Calculated properties

We ran r2SCAN+rVV10 on Mo(CO)6 adsorbed on a full inhibitor layer of pivalic acid (bound by tBuCOOH → C5H9O2* + ½ H2; 3.9 per nm²), less one molecule per cell, on bare TiN(100) slab (in-plane cell area 1.78 nm²) (remark: its electronic state is in doubt) and found that its shortest distance from the molecule's O to an inhibitor's H is 2.48 angstrom, its height of the precursor's Mo relative to the undisturbed layer's topmost non-H atom is 2.7 angstrom and its net molecular charge in the adsorbed state (Bader partitioning) is -0.04 e.